DFT results

[r2SCAN+rVV10 with HSE06 band edges] Ge4SeS3 (P-1), Si on Se's site, an ordered alloy, in the growth that favours it most, with chemical potentials relative to the elements of -1.06 eV for Si and -0.48 eV for Se (remark: not converged with the cell's size; not checked against measurements): formation energy with Fermi level at valence band top (charge -1) = 3.82 eV
[r2SCAN+rVV10 with HSE06 band edges] ordered AlSb0.5As0.5 (P-4m2), copper interstitial, atomically ordered alloy, growth limit most favourable to defect formation, copper chemical potential of -0.11 eV measured from the element (remark: a lower state may be missing; not checked against measurements): formation energy with Fermi level at valence band top (charge +1) = 0.62 eV, formation energy with Fermi level at valence band top (charge -1) = 3.37 eV, formation energy with Fermi level in mid gap = 1.29 eV
[r2SCAN with HSE06 band edges] HfZrO4 (Cmmm), interstitial Ag, in the growth that favours it most, with chemical potentials relative to the elements of 0 eV for Ag (remark: a lower state may be missing; not checked against measurements): formation energy with Fermi level at valence band top (charge +3) = -1.82 eV, formation energy with Fermi level at valence band top (charge +2) = -0.68 eV, formation energy with Fermi level at valence band top (charge +1) = 0.95 eV, formation energy with Fermi level at valence band top (charge 0) = 5.74 eV, formation energy with Fermi level at valence band top (charge -1) = 9.87 eV, formation energy with Fermi level in mid gap = 3.60 eV
[r2SCAN with HSE06 band edges] Ga3AlP4 (P-43m), Sc on Ga's site, an ordered alloy, in the growth that favours it most, with chemical potentials relative to the elements of -2.35 eV for Sc and 0 eV for Ga (remark: the defect may not keep this charge in a larger cell; not checked against measurements): formation energy with Fermi level at valence band top (charge -1) = 4.25 eV, formation energy with Fermi level at valence band top (charge -2) = 7.01 eV